RPBE predicts that interstitial F at the (112)[1-10] symmetric tilt grain boundary in θ-CuAl2 (one solute atom per 0.83 nm²) (remark: not checked against measurements) has an E_seg at the most stable site, relative to a bulk CuAl2 interstitial site (negative = bound) of -0.28 eV.
RPBE gives interstitial C at the metastable form of the coincidence interface of Al-terminated θ-CuAl2(001) with N-terminated WC-type TaN(0001) (Γ = 1/1.08 atoms/nm², 3:15 interface supercell, twisted by 15°, TaN lattice strained 0.1% and -3.7%) (remark: not checked against measurements; an idealized interface, with no sites tried inside the TaN; the clean interface may be only metastable; a lower structure may exist) an E_seg at the most stable site, relative to a bulk CuAl2 interstitial site (negative = bound) of -0.38 eV.
rev-vdW-DF2 gives interstitial H at the coincidence interface of Al-terminated θ-CuAl2(001) with two sheets of graphene (solute coverage of one atom per 1.08 nm², surface unit cells matched 3:20, relative rotation 15°, 3.5% and -0.4% strain on graphene) (remark: not checked against measurements; an idealized interface, with no sites tried inside the graphene) an E_seg at the most stable site, relative to a bulk CuAl2 interstitial site (negative = bound) of -0.33 eV.
RPBE predicts that interstitial C at the coincidence interface of Al-terminated θ-CuAl2(001) with Ti(0001) (1 solute per 1.08 nm², 3:15 surface unit cell match, twist angle 15°, Ti strain 0.1% and -3.6%) (remark: not checked against measurements; an idealized interface, with no sites tried inside the Ti; the partner has distorted; the interface was relaxed in a higher electronic state) has an E_seg at the most stable site, relative to a bulk CuAl2 interstitial site (negative = bound) of -2.31 eV.
DFT-PBEsol gives interstitial B at the coincidence interface of Al-terminated θ-CuAl2(001) with O-terminated α-quartz SiO2(0001) (one solute atom per 1.08 nm², matched at 3:5 surface cells, rotated by 15°, SiO2 strained by 3.5% and -0.4%) (remark: not checked against measurements; an idealized interface, with no sites tried inside the SiO2; the partner has distorted) an E_seg at the most stable site, relative to a bulk CuAl2 interstitial site (negative = bound) of -0.74 eV.
DFT-r2SCAN predicts that interstitial O at the coincidence interface of Al-terminated θ-CuAl2(001) with TiN(001) (most stable interstitial site, one solute atom per 0.72 nm², matched at 1:4 surface cells, rotated by 0°, TiN strained by 0.3% and 0.3%) (remark: not checked against measurements; an idealized interface, with no sites tried inside the TiN) has a segregation energy relative to an interstitial site in bulk CuAl2 (negative = favourable) of -0.26 eV.